First-principles data

Within GGA-PBEsol, the Ir_Ta⁰ defect (site 2 of 2) in tetragonal ZnIr₅Ta₄ (space group P4/mmm, No. 123) (supercell of 40 atoms) is found to have a density of states within about 0.4 eV of the Fermi level of 0.678 states/eV per atom.
Within LDA, the (101) surface plane of tetragonal AgCa₂ (space group I4/mcm, No. 140) (12.2-Å-thick slab) (remark: doubtful: it includes the strain energy of another functional's geometry) is found to have a surface energy of 0.80 J/m2.
The Mo_Nb defect (next to 2 Au and 12 Nb) in tetragonal Au₂Nb₃ (space group I4/mmm, No. 139) (1 in every 15 substituted) was studied in rev-vdW-DF2 (remark: doubtful: it includes the strain energy of another functional's geometry), where its substitution energy equals 0.05 eV.
trigonal Fe₃LaCa₂O₉ (space group P3̄m1, No. 164) was studied in GGA-PBEsol, where its magnetic moment equals 0.63 μB/atom.
Within GGA-PBEsol, the Cl_S defect (3-fold site) in a sheet of zirconium trisulfide (4.17% Cl doping) (remark: doubtful) is found to have a net spin moment of the cell of 0.333 μB and a largest spin moment on one atom of 0.123 μB.
Fr2RbNbTe4 (space group I-42m) was studied in HSE06, where its lattice constant a equals 9.447 Å, its lattice constant c equals 8.905 Å, its density equals 4.743 g/cm³, its mean distance to the nearest neighbour equals 3.054 Å and its shortest distance between two atoms equals 2.616 Å.
Within r²SCAN, the Cr_Sn defect in A15 SnTa₃ (1 in every 8 substituted) is found to have a lattice constant a of 5.272 Å, a mean distance from the doped site to its 12 nearest neighbours of 2.861 Å and a change in volume per atom of -1.241 %.
Within PBEsol+DMFT, the (110) surface plane of tetragonal WNbTa₄ (space group P4/mmm, No. 123) (4.6-Å-thick slab) is found to have a largest lasting moment of a d shell in the paramagnet of 0.123 μB, a largest instantaneous moment of a d shell of 1.735 μB and a mass enhancement of the quasiparticles of 1.019.